Computed values

When the point defect Pt_Pd (next to 2 Pd, 6 Ru and 4 Ta) in Pd₃Ru₃Ta₂ [Pmmm, orthorhombic] (1 out of 12) is calculated with PBEsol, the substitution energy E_sub is -0.66 eV. When the (110) surface of La2NiGa6 [Fm-3m] (9.4 Å film) is calculated with r²SCAN, the mean NN distance is 2.603 Å, the geometric slab thickness excluding atomic radii is 8.798 Å and the shortest interatomic distance is 2.291 Å. We ran HSE12s on the (010) surface of Pd5Au [C2/m] (12.4 Å film) (remark: doubtful: it includes the strain energy of another functional's geometry) and found that its surface energy per unit area is 1.46 J/m^2. When Zn₂Cd₃MgTe₅S [Cm, monoclinic] is calculated with LDA (remark: doubtful: it includes the strain energy of another functional's geometry), the formation energy is -0.36 eV atom⁻¹. We ran HSE06 on GaPd₆Ba₂As(11-20) surface [R-3m, rhombohedral] (film 9.9 angstroms in thickness) (remark: doubtful: it includes the strain energy of another functional's geometry) and found that its surface energy per unit area is 0.91 J/m^2. We ran r²SCAN-L on Sn₂NbHfS₈ [P3m1, trigonal] and found that its DOS within ~0.4 eV of EF is 0.199 states/eV per atom. When the point defect Be_Sn in SnNi₃ [P6₃/mmc, hexagonal] (1 out of 6) is calculated with r²SCAN+SOC, the substitution energy E_sub is 0.59 eV. When AlZnZr₂ [I4/mmm, tetragonal] is calculated with TM, the DOS within ~0.4 eV of EF is 0.741 states/eV per atom. We ran PET-OMat-S (machine-learned potential) on AgCs₅Br₄ [I4/mmm, tetragonal] and found that its isotropic shear modulus μ (Hill approximation) is 4.39 GPa, its Hill Young's modulus EH is 11.29 GPa, its elastic stiffness c11 is 14.56 GPa, its elastic stiffness c12 is 8.84 GPa, its elastic stiffness c13 is 2.93 GPa and its elastic stiffness c33 is 20.25 GPa. When BiLi₃O₄ [Fmmm, orthorhombic] is calculated with DD-r²SCANH, the median of the optical transition energies is 8.348 eV. We ran rev-vdW-DF2 on AuPd₆Sb₂(010) surface [C2/m, monoclinic] (film 8.3 angstroms in thickness) (remark: doubtful: it includes the strain energy of another functional's geometry) and found that its surface energy per unit area is 1.24 J/m^2. We ran r²SCAN+SOC on AuIr₂Si₂(101) surface [I4/mmm, tetragonal] (film 6.9 angstroms in thickness) and found that its DOS within ~0.2 eV of EF is 0.368 states/eV per atom. When a thin (100)-oriented layer of cobalt digermanide (t ≈ 7 Å, outermost Co atoms replaced with Pt) is calculated with HSE06, the WF is 4.83 eV. We ran PBEsol on Sn₂Al₃PtCa₃ [P-62m, hexagonal] (remark: without LO-TO splitting) and found that its highest-frequency Γ mode without LO–TO splitting is 326 cm-1. When the point defect Co_Zn⁰ in ZnPd₆Co [P4/mmm, tetragonal] (32-atom host supercell) is calculated with r²SCAN (remark: doubtful: the run may have ended in a false, metastable or unconverged electronic or spin state), the DOS within ~0.4 eV of EF is 0.903 states/eV per atom and the DOS spin polarization near EF is -33.89 %. We ran PBEsol on In₃Au₂IrY₃(10-10) surface [P-62m, hexagonal] (film 19.8 angstroms in thickness) and found that its DOS within ~0.2 eV of EF is 0.753 states/eV per atom. We ran PBEsol on the point defect Va_Ga⁰ (12-fold site) in Ga₁₁PdCa [P-1, triclinic] (26-atom simulation cell, with respect to the elemental phases) (remark: doubtful) and found that its formation energy is 0.08 eV. When the (100) surface of KFeAgF6 [C2] (5.9 Å film) is calculated with optB88-vdW, the CBM depth below vacuum is 6.41 eV. When dhcp iron(I) hydride(11-20) surface (film 6.5 angstroms in thickness) is calculated with r²SCAN+rVV10, the DOS within ~0.2 eV of EF is 0.325 states/eV per atom, the DOS spin polarization near EF is -51.59 % and the largest local magnetic moment (spin contribution) is 2.720 μ_B. When the point defect Fe_Mn in sodium manganate(VII) [P2₁/c, monoclinic] (1 out of 4) is calculated with MN15-L, the M_tot per cell is 1 μ_B and the largest local magnetic moment (spin contribution) is 1.071 μ_B. When a neutral Zr-on-In antisite in ZrIn2Al [I4/mmm] (36-atom cell) is calculated with r²SCAN, the DOS within ~0.4 eV of EF is 0.364 states/eV per atom. We ran r²SCAN+SOC on the point defect Ta_Ti in W₆Ti [R-3m, rhombohedral] (1 out of 4) (remark: doubtful: it includes the strain energy of another functional's geometry) and found that its substitution energy E_sub is 0.00 eV. We ran PBEsol on a neutral V vacancy in V2RhC [P63/mmc] (32-atom cell) and found that its DOS within ~0.4 eV of EF is 0.790 states/eV per atom. When a thin (10-10)-oriented layer of CuMg₅ (~9 Å slab cut parallel to {11-20} of the hexagonal parent structure, with Ag occupying the outermost Mg sites) is calculated with HSE06, the DOS within ~0.2 eV of EF is 0.312 states/eV per atom.